{"compound": "CsTlB2Cl8", "space_group": "R-3", "method": "r2SCAN+rVV10 shifted to the HSE06 gap", "onset of direct absorption at 1 per μm [eV]": 5.97, "calculated onset above band gap [eV]": 0.02, "onset of direct absorption at 10 per μm [eV]": 6.23, "direct absorption at 589 nm [per μm]": 0.00, "efficiency of an ideal solar cell 0.5 μm thick by direct absorption [%]": 0.0}
{"compound": "NaPb2InCl6", "space_group": "R3", "method": "r2SCAN shifted to the HSE06 gap+SOC", "onset of direct absorption at 1 per μm [eV]": 2.99, "calculated onset above band gap [eV]": 0.15, "onset of direct absorption at 10 per μm [eV]": 3.85, "direct absorption at 589 nm [per μm]": 0.00, "efficiency of an ideal solar cell 0.5 μm thick by direct absorption [%]": 4.4}
{"compound": "C5H6N4O", "space_group": "P2_1/c", "method": "r2SCAN+rVV10 shifted to the HSE06 gap", "onset of direct absorption at 1 per μm [eV]": 3.62, "calculated onset above band gap [eV]": 0.12, "onset of direct absorption at 10 per μm [eV]": 3.71, "direct absorption at 589 nm [per μm]": 0.00, "efficiency of an ideal solar cell 0.5 μm thick by direct absorption [%]": 0.8}
{"compound": "Li4Ge3SiO10", "space_group": "P1", "method": "r2SCAN shifted to the HSE06 gap", "onset of direct absorption at 1 per μm [eV]": 5.94, "calculated onset above band gap [eV]": 0.15, "onset of direct absorption at 10 per μm [eV]": 6.94, "direct absorption at 589 nm [per μm]": 0.00, "efficiency of an ideal solar cell 0.5 μm thick by direct absorption [%]": 0.0}
{"compound": "columbite-type NiV2O6", "space_group": "Pbcn", "method": "r2SCAN+U shifted to the HSE06 gap", "onset of direct absorption at 1 per μm [eV]": 3.25, "calculated onset above band gap [eV]": 0.19, "onset of direct absorption at 10 per μm [eV]": 3.34, "direct absorption at 589 nm [per μm]": 0.00, "efficiency of an ideal solar cell 0.5 μm thick by direct absorption [%]": 2.4}
{"compound": "PrOF", "space_group": "R-3m", "method": "r2SCAN shifted to the HSE06 gap", "remark": "4f levels left out", "onset of direct absorption at 1 per μm [eV]": 5.95, "calculated onset above band gap [eV]": 0.03, "onset of direct absorption at 10 per μm [eV]": 6.89, "direct absorption at 589 nm [per μm]": 0.00, "efficiency of an ideal solar cell 0.5 μm thick by direct absorption [%]": 0.0}
{"compound": "CuGeF6", "space_group": "P2_1/c", "method": "r2SCAN shifted to the HSE06 gap", "onset of direct absorption at 1 per μm [eV]": 4.71, "calculated onset above band gap [eV]": 0.10, "onset of direct absorption at 10 per μm [eV]": 4.79, "direct absorption at 589 nm [per μm]": 0.00, "efficiency of an ideal solar cell 0.5 μm thick by direct absorption [%]": 0.0}
{"compound": "AgPdZr2F11", "space_group": "C2/m", "method": "r2SCAN shifted to the HSE06 gap", "onset of direct absorption at 1 per μm [eV]": 3.17, "calculated onset above band gap [eV]": 0.01, "onset of direct absorption at 10 per μm [eV]": 4.50, "direct absorption at 589 nm [per μm]": 0.00, "efficiency of an ideal solar cell 0.5 μm thick by direct absorption [%]": 1.6}
{"compound": "Tl3FeF6", "space_group": "P2_1/c", "method": "r2SCAN+U shifted to the HSE06 gap", "onset of direct absorption at 1 per μm [eV]": 4.07, "calculated onset above band gap [eV]": 0.07, "onset of direct absorption at 10 per μm [eV]": 4.58, "direct absorption at 589 nm [per μm]": 0.00, "efficiency of an ideal solar cell 0.5 μm thick by direct absorption [%]": 0.0}
{"compound": "Rb2NaAuF6", "space_group": "I4/m", "method": "r2SCAN shifted to the HSE06 gap", "onset of direct absorption at 1 per μm [eV]": 3.47, "calculated onset above band gap [eV]": 0.03, "onset of direct absorption at 10 per μm [eV]": 6.69, "direct absorption at 589 nm [per μm]": 0.00, "efficiency of an ideal solar cell 0.5 μm thick by direct absorption [%]": 1.1}
{"compound": "C6H3Ag2ClO4S", "space_group": "P2_1/c", "method": "r2SCAN+rVV10 shifted to the HSE06 gap", "onset of direct absorption at 1 per μm [eV]": 3.64, "calculated onset above band gap [eV]": 0.53, "onset of direct absorption at 10 per μm [eV]": 4.18, "direct absorption at 589 nm [per μm]": 0.00, "efficiency of an ideal solar cell 0.5 μm thick by direct absorption [%]": 1.0}
{"compound": "FrSm(SeO4)2", "space_group": "P-3", "method": "r2SCAN shifted to the HSE06 gap", "remark": "4f levels left out", "onset of direct absorption at 1 per μm [eV]": 6.66, "calculated onset above band gap [eV]": 0.51, "onset of direct absorption at 10 per μm [eV]": 7.26, "direct absorption at 589 nm [per μm]": 0.00, "efficiency of an ideal solar cell 0.5 μm thick by direct absorption [%]": 0.0}
{"compound": "KNaLaBiO5", "space_group": "P4/nmm", "method": "r2SCAN shifted to the HSE06 gap", "onset of direct absorption at 1 per μm [eV]": 2.93, "calculated onset above band gap [eV]": 0.18, "onset of direct absorption at 10 per μm [eV]": 3.58, "direct absorption at 589 nm [per μm]": 0.00, "efficiency of an ideal solar cell 0.5 μm thick by direct absorption [%]": 5.1}
{"compound": "SrTi(PO4)2", "space_group": "C2/c", "method": "r2SCAN shifted to the HSE06 gap", "onset of direct absorption at 1 per μm [eV]": 4.59, "calculated onset above band gap [eV]": 0.05, "onset of direct absorption at 10 per μm [eV]": 4.91, "direct absorption at 589 nm [per μm]": 0.00, "efficiency of an ideal solar cell 0.5 μm thick by direct absorption [%]": 0.0}
{"compound": "CsCuMnSe2", "space_group": "Cmme", "method": "r2SCAN+rVV10 shifted to the HSE06 gap", "onset of direct absorption at 1 per μm [eV]": 2.91, "calculated onset above band gap [eV]": 0.07, "onset of direct absorption at 10 per μm [eV]": 3.30, "direct absorption at 589 nm [per μm]": 0.00, "efficiency of an ideal solar cell 0.5 μm thick by direct absorption [%]": 5.5}
{"compound": "NaLi2SbBr6", "space_group": "R3", "method": "r2SCAN+rVV10 shifted to the HSE06 gap", "onset of direct absorption at 1 per μm [eV]": 3.86, "calculated onset above band gap [eV]": 0.12, "onset of direct absorption at 10 per μm [eV]": 3.89, "direct absorption at 589 nm [per μm]": 0.00, "efficiency of an ideal solar cell 0.5 μm thick by direct absorption [%]": 0.1}
{"compound": "Li2CeNpF8", "space_group": "I-4", "method": "r2SCAN+U shifted to the HSE06 gap", "onset of direct absorption at 1 per μm [eV]": 3.81, "calculated onset above band gap [eV]": 0.02, "onset of direct absorption at 10 per μm [eV]": 6.39, "direct absorption at 589 nm [per μm]": 0.00, "efficiency of an ideal solar cell 0.5 μm thick by direct absorption [%]": 0.2}
{"compound": "La4O4ICl3", "space_group": "P4mm", "method": "r2SCAN shifted to the HSE06 gap+SOC", "onset of direct absorption at 1 per μm [eV]": 5.04, "calculated onset above band gap [eV]": 0.51, "onset of direct absorption at 10 per μm [eV]": 5.81, "direct absorption at 589 nm [per μm]": 0.00, "efficiency of an ideal solar cell 0.5 μm thick by direct absorption [%]": 0.0}
{"compound": "Cs6ZnBr8", "space_group": "R-3", "method": "r2SCAN+rVV10 shifted to the HSE06 gap", "onset of direct absorption at 1 per μm [eV]": 4.83, "calculated onset above band gap [eV]": 0.05, "onset of direct absorption at 10 per μm [eV]": 5.07, "direct absorption at 589 nm [per μm]": 0.00, "efficiency of an ideal solar cell 0.5 μm thick by direct absorption [%]": 0.0}
{"compound": "Rb2B2P2O9", "space_group": "P-1", "method": "r2SCAN shifted to the HSE06 gap", "onset of direct absorption at 1 per μm [eV]": 8.37, "calculated onset above band gap [eV]": 0.83, "onset of direct absorption at 10 per μm [eV]": 9.46, "direct absorption at 589 nm [per μm]": 0.00, "efficiency of an ideal solar cell 0.5 μm thick by direct absorption [%]": 0.0}
{"compound": "VSbO2Br", "space_group": "P21/m", "method": "r2SCAN+U shifted to the HSE06 gap", "onset of direct absorption at 1 per μm [eV]": 3.22, "calculated onset above band gap [eV]": 0.23, "onset of direct absorption at 10 per μm [eV]": 3.59, "direct absorption at 589 nm [per μm]": 0.00, "efficiency of an ideal solar cell 0.5 μm thick by direct absorption [%]": 2.7}
{"compound": "C2H2O4", "space_group": "Pbca", "method": "r2SCAN+rVV10 shifted to the HSE06 gap", "onset of direct absorption at 1 per μm [eV]": 5.02, "calculated onset above band gap [eV]": 0.06, "onset of direct absorption at 10 per μm [eV]": 5.63, "direct absorption at 589 nm [per μm]": 0.00, "efficiency of an ideal solar cell 0.5 μm thick by direct absorption [%]": 0.0}
{"compound": "K2Zn(SeO3)2", "space_group": "R-3m", "method": "r2SCAN shifted to the HSE06 gap", "onset of direct absorption at 1 per μm [eV]": 6.00, "calculated onset above band gap [eV]": 0.04, "onset of direct absorption at 10 per μm [eV]": 6.14, "direct absorption at 589 nm [per μm]": 0.00, "efficiency of an ideal solar cell 0.5 μm thick by direct absorption [%]": 0.0}
{"compound": "Cs2MnGaH6", "space_group": "P-3m1", "method": "r2SCAN shifted to the HSE06 gap", "onset of direct absorption at 1 per μm [eV]": 3.13, "calculated onset above band gap [eV]": 0.14, "onset of direct absorption at 10 per μm [eV]": 3.52, "direct absorption at 589 nm [per μm]": 0.00, "efficiency of an ideal solar cell 0.5 μm thick by direct absorption [%]": 3.2}